| Crystal | Symmetry | System | Theory | Remark | Binding energy of interstitial Cl to the vacancy (positive if they attract, without zero-point energy) [eV] | Binding energy of interstitial Cl to the vacancy (positive if they attract, with zero-point energy from r2SCAN) [eV] |
|---|---|---|---|---|---|---|
| titanium disilicide | No. 63 | chlorine trapped by the silicon vacancy, lowest-energy Si site, Cl coordinated by 4 Ti and 8 Si | PBEsol on rescaled r2SCAN geometries | not checked against measurements; includes the vacancy's move to another kind of site | 4.47 | 4.51 |